## cubic BaSnO3 in Pm-3m, cubic perovskite phase, loaded in tension along [100] under uniaxial-stress conditions
r2SCAN meta-GGA results
distance between the Sn-O neighbours that the load stretches most (at 0% tensile strain): 2.067 Å
distance between the Sn-O neighbours that the load stretches most (at 1% tensile strain): 2.087 Å
distance between the Sn-O neighbours that the load stretches most (at 2.5% tensile strain): 2.118 Å
distance between the Sn-O neighbours that the load stretches most (at 5% tensile strain): 2.170 Å